DFT results

Calculations on Ta3BiN4O4 [Cm] with DFT (r2SCAN) yield an atomic volume of 14 Å^3/atom.
Calculations on ordered Mg0.25Zn0.75O [P3m1] (+1% uniaxial strain along [0001]) with rigid-ion Morse (force field) yield an atomic volume of 12 Å^3/atom.